Within r2SCAN+U+rVV10, monoclinic AlNi₂LiO₆ [C2/m, No. 12] is found to have an average volume per atom of 9.6 Å3/atom.
CH3NH3TlGe2Cl6 [P1] was studied in hybrid DFT (HSE06), where its theoretical band gap E_g equals 3.35 eV.